DFT results

DFT-HSE06 predicts that Ni_Si in zincblende SiC (3C polytype, charge -1, spin 3/2, about Td symmetry, nucleus: Si with 4 C at 1.88 to 1.89 Å, 6.16 Å from the atom with the most spin, mean of 12 alike) (remark: the isotropic part lacks core polarization) has a ²⁹Si A-tensor principal component of least magnitude of -0.20 MHz, a ²⁹Si A-tensor principal component of second-largest magnitude of -0.24 MHz and a largest-magnitude principal value of the ²⁹Si hyperfine tensor of -0.69 MHz.